First-principles data

Crystal; Space group; Functional; Elastic constant C33 [GPa]; Elastic constant C44 [GPa]; Elastic constant C66 [GPa]
titanium tin carbide MAX phase; -; SCAN; 284; 106; 97.8
rhombohedral CuSiO3·H2O; #148; BLYP; 150; 38.2; 36.7